formula; case; functional; remark; tilt of the tails from the surface normal [degrees]
(001) face of bare monoclinic HfO2; ordered monolayer of the sulfonic acid C18H38O3S (R-SO3H → RSO3* + H*, R = octadecyl, H* on a surface anion), 3.79 molecules per nm², 1 per cell; rev-vdW-DF2; "this kind of calculation missed its lab check; such tilts were far too large"; 49
Cu(111) (clean surface); ordered monolayer of the phosphonic acid C10H6F17O3P (R-PO(OH)2 → RPO3H* + ½ H2, R = 1H,1H,2H,2H-perfluorodecyl), 2.6 molecules per nm², 1 per cell; rev-vdW-DF2; "this kind of calculation missed its lab check; such tilts were far too large"; 46
bare Mo(110); ordered monolayer of the thiol C12H10S (R-SH → RS* + ½ H2, R = biphenyl-4-yl), 3.58 molecules per nm², 1 per cell; rev-vdW-DF2; "this kind of calculation missed its lab check; such tilts were far too large"; 42
Co(0001) (clean surface); ordered monolayer of the phosphonic acid C4H11O3P (R-PO(OH)2 → RPO3H* + ½ H2, R = butyl), 3.81 molecules per nm², 1 per cell; rev-vdW-DF2; "this kind of calculation missed its lab check; such tilts were far too large"; 49